DFT results

compound  space group  case  method  remark  surface energy [J/m²]
Nb₂AsP (010) surface  Imm2, orthorhombic  5.1 Å film  PET-OMAD-S (machine-learned potential)  -  2.62
In₅P₂As₂Sb (100) surface  I4̄m2, tetragonal  8.6 Å film  GGA-PBE  doubtful: it includes the strain energy of another functional's geometry  0.44